Calculations on EuMgF4 (Cmc21) with r²SCAN+U, with Eu²⁺ and U = 5 eV yield a position of the lowest empty 4f level by r2SCAN+U of 15.3 eV and a position of the highest filled 4f level by r2SCAN+U of 4.4 eV. Calculations on Ca3EuI2N2 (No. 6) with r²SCAN+U, with Eu²⁺ and U = 5 eV yield a position of the lowest empty 4f level by r2SCAN+U of 10.9 eV and a position of the highest filled 4f level by r2SCAN+U of 0.5 eV. With r²SCAN+U, with Eu²⁺ and U = 5 eV, we obtain for EuB2O3F2 (Pnma) a position of the lowest empty 4f level by r2SCAN+U of 13.4 eV and a position of the highest filled 4f level by r2SCAN+U of 2.4 eV. With r²SCAN+U, with Eu²⁺ and U = 5 eV, we obtain for EuH4Sr (No. 11) a position of the lowest empty 4f level by r2SCAN+U of 11.3 eV and a position of the highest filled 4f level by r2SCAN+U of 1.0 eV. Calculations on Eu3F5HO (No. 8) with r²SCAN+U, with Eu²⁺ and U = 5 eV yield a position of the lowest empty 4f level by r2SCAN+U of 13.9 eV and a position of the highest filled 4f level by r2SCAN+U of 3.3 eV. With r²SCAN+U, with Eu²⁺ and U = 5 eV, we obtain for Eu2NiRh (No. 38) a position of the lowest empty 4f level by r2SCAN+U of 9.0 eV and a position of the highest filled 4f level by r2SCAN+U of -1.2 eV. Calculations on C2EuMgO6 (No. 148) with r²SCAN+U, with Eu²⁺ and U = 5 eV yield a position of the lowest empty 4f level by r2SCAN+U of 12.8 eV and a position of the highest filled 4f level by r2SCAN+U of 2.2 eV. With r²SCAN+U, with Eu²⁺ and U = 5 eV, we obtain for europium dichloride (No. 62) a position of the lowest empty 4f level by r2SCAN+U of 12.1 eV and a position of the highest filled 4f level by r2SCAN+U of 1.7 eV. With r²SCAN+U, with Eu²⁺ and U = 5 eV, we obtain for EuNiIr (Imma) a position of the lowest empty 4f level by r2SCAN+U of 8.7 eV and a position of the highest filled 4f level by r2SCAN+U of -0.9 eV. With r²SCAN+U, with Eu²⁺ and U = 5 eV, we obtain for EuO3Se (No. 40) a position of the lowest empty 4f level by r2SCAN+U of 12.9 eV and a position of the highest filled 4f level by r2SCAN+U of 2.1 eV. Calculations on europium difluoride (No. 129) with r²SCAN+U, with Eu²⁺ and U = 5 eV yield a position of the lowest empty 4f level by r2SCAN+U of 15.1 eV and a position of the highest filled 4f level by r2SCAN+U of 4.3 eV. With r²SCAN+U, with Eu²⁺ and U = 5 eV, we obtain for EuTeS3 (R3c) a position of the lowest empty 4f level by r2SCAN+U of 10.1 eV and a position of the highest filled 4f level by r2SCAN+U of -0.1 eV.